1. CrF3 [R-3c]: HSEsol formation energy -3.07 eV/atom; vs observed: formation enthalpy = -1110 kJ/mol (298 K)